Simulation summary

Compound, Symmetry, System, Functional, Remark, Result, measured
rhombohedral Ge2Sn2S3Se, "R3m, rhombohedral", -, DFT-PBEsol, without LO-TO splitting, highest Γ-point phonon frequency 244 cm-1, -
Pt4AlGa3Ge4, P-43m, -, DFT-r2SCAN, -, lowest zone-center optical phonon frequency (negative if imaginary) 82.19 cm-1, -
tetragonal Mg2ScAg, "P4mm, tetragonal", using the Mg2ScCu cell parameters, DFT-PBEsol, -, resistivity–mean free path product in the basal plane 10.34 10⁻¹⁶ Ω m²; ρλ figure of merit for c-axis transport 12.08 10⁻¹⁶ Ω m², -
rhombohedral GaAlN2, "R3m, rhombohedral", -, DFT-PBEsol, -, atomic volume 11 Å^3/atom, -
cubic Rb2CdZnF6, "Fm-3m, cubic", -, DFT-PBEsol, -, ⟨ε∞⟩ 2.536; mean long-wavelength refractive index 1.592; optical anisotropy Δn (ne − no) 0.000, -
Ru2Si, Fm-3m, at 8 GPa, DFT-r2SCAN, without LO-TO splitting, highest Γ-point phonon frequency 424 cm-1, -
BaLuCuSe3, Cmcm, -, r²SCAN+D3(BJ), -, formation enthalpy -1.8 eV per atom, -
tetragonal Fe2Mn5CoAl4, "I4mm, tetragonal", -, BLYP, doubtful: it includes the strain energy of another functional's geometry, formation enthalpy -0.2 eV per atom, -
trigonal In4Ga2P3As3, "P3m1, trigonal", -, r²SCAN50, -, calculated direct band gap 3.025 eV, -
Cd3HgS3Te, Pmm2, -, DFT-PBEsol, doubtful: the gap is so narrow that the bands may be crossed or inverted, calculated band gap 0.0 eV, -
tetragonal Sr2HgGe, "I4/mmm, tetragonal", -, WC, -, atomic volume 29 Å^3/atom, -
tetragonal Al4AsTe3, "I4/mmm, tetragonal", -, SevenNet-0 (machine-learned potential), -, C44 14.76 GPa; Hill-averaged Poisson ratio 0.218; aggregate compressional wave velocity VP 3.463 km s⁻¹; transverse sound velocity vt of the polycrystalline aggregate 2.080 km s⁻¹; elastic-constant Debye temperature TD 237.8 K, -
Al6P5As, C222, +1.6% uniaxial strain along [010], DFT-r2SCAN, -, atomic volume 21 Å^3/atom, -
tetragonal barium zirconate (BaZrO3), "I4/mcm, tetragonal", (001) in-plane biaxial strain of +3%, DFT-PBEsol, -, a 6.074 angstrom; lattice parameter c 8.254 angstrom; density 6.032 g/cm³; average nearest-neighbor distance 2.277 angstrom; minimum first-shell coordination distance d_min of Zr 2.063 angstrom; first-shell Zr bond distance (max.) 2.148 angstrom, unstrained BaZrO3 (Pm-3m): density 6.26 g/cm³ (pycnometry)
hexagonal Ti2MoAlC2, "P63mc, hexagonal", -, DFT-r2SCAN, -, ρ(300 K) 43 uOhm cm, -
Zr3PtAl3Ge2, P-62m, -, DFT-r2SCAN, -, atomic volume 18 Å^3/atom, -